Crystal  System  Functional  Remark  net Al gain per ALD cycle at a substrate temperature of 100 °C [atoms/nm²]  net Ni gain per ALD cycle at a substrate temperature of 100 °C [atoms/nm²]
Ni2Al3 film grown by thermal ALD from successive Ni(CO)4, Al(CH3)3 and H2 exposures, in that order, on Al-terminated Ni2Al3(10-11)  doses: 10 Pa for 2 s then 100 Pa for 10 s then 100 Pa for 10 s, with 5 s purges  a mean-field microkinetic model on r2SCAN+rVV10//rev-vdW-DF2 (worse than guessing on published processes)  this model missed its lab check; growth from the precursor alone may be false; the model has no sink for the precursor's carbon, so any that stays limits growth; saturation is unsure, as dense layers rebuild the surface; no growth of Ni2Al3, with solid C favoured; that may be false, as this functional puts deposition too far uphill; not yet steady  0.015  0.078